Simulation summary

Crystal  Symmetry  Functional  min. optical phonon freq. at Γ (imag. as negative) [cm^-1]
intermetallic MnPdAgIn  F$\bar{4}$3m  MACE-MPA-0 (machine-learned potential)  100.2